## clean Ir(111) surface, surface Ir atom (bonded to 9 Ir, and to Mo of the adsorbate; 0.1 Å above the adsorbate-free surface's top heavy atom) beside reacted MoOCl4 (split into Cl3MoO (on Ir) and Cl (on Ir)), coverage 0.98 × 10¹⁴ cm⁻²
PBEsol ΔSCF on r2SCAN+rVV10 geometries results
remark: its lab check passed, but had no case like this; other products may be lower
Ir 4f7/2 core-level binding energy relative to E_F (calibrated against one experimental peak): 60.67 eV
Ir 4f7/2 binding energy shift relative to the substrate peak: -0.14 eV